compound	symmetry	system	theory	net spin moment [μ_B/atom]
MgCo2Sn2S2	C2/m	(001)-plane biaxial strain: -3%	DFT-PBE	0.00
MnCo7	P4/mmm	+3% biaxial strain in the (001) plane	r2SCAN+rVV10	2.04
NiCoIrAl3	P4mm	-	DFT-PBEsol	0.09
C14 NbCo2	P63/mmc	-	DFT-PBEsol	0.26